Computed values

Crystal, Case, Functional, Remark, log10 of the rate coefficient in 1/s at 200 °C, log10 of the rate coefficient in 1/s at 300 °C, log10 of the rate coefficient in 1/s at 400 °C
outward C migration at the mixed Si/Ti termination of C54-TiSi2(131), "axes a < b < c, 1.4 C atoms/nm², from its most stable site 2.15 to 4.3 Å deep to that up to 2.15 Å deep", BEEF-vdW + harmonic transition-state theory on rescaled rev-vdW-DF2 geometries and vibrations, not checked against measurements, 6.8, 7.9, 8.7